Calculated properties

## reaction Ru(C6H6)(chd)* → Ru(cyclo[CH2CHCHCHCHCH])(C6H6)* + H* on Ru(0001) precovered with 7.5 H per nm², 1.59 nm² cell, chd: 1,3-cyclohexadiene
rev-vdW-DF2 results
remark: this method missed its lab check on clean surfaces' barriers
activation barrier from the adsorbed reactant: 1.24 eV
energy of the transition state less that on the clean surface, both relative to the gas: 0.14 eV

## NH₂* decomposition into NH* and H* on rhodium (111) precovered with 7.9 NH nm⁻², 1.01 nm² cell
rev-vdW-DF2 results
remark: this method missed its lab check on clean surfaces' barriers; the layer rearranges into a higher form than its reference, and a lower one may exist; the barrier may be too high, as the path starts above the reactants' lowest state
activation barrier from the adsorbed reactant: 1.44 eV

## the reaction Mo(CO)(NO)* → Mo(CO)* + NO* on Mo(110)
optB88-vdW//rev-vdW-DF2 results
remark: the same calculation in rev-vdW-DF2 missed its lab check; the saddle has no imaginary mode on a rigid slab; an earlier saddle may be higher
activation barrier from the adsorbed reactant: 0.73 eV

## loss of one H atom from adsorbed CH₃CH₂OH to the Ir(111) surface, leaving CH₂CH₂OH* and H*, at a fluorine precoverage of 11.6 atoms per nm², 1.03 nm² cell
rev-vdW-DF2 results
remark: this method missed its lab check on clean surfaces' barriers
activation barrier from the adsorbed reactant: 0.50 eV
reverse activation barrier from the separately adsorbed products: 0.62 eV
energy of the transition state less that on the clean surface, both relative to the gas: -1.50 eV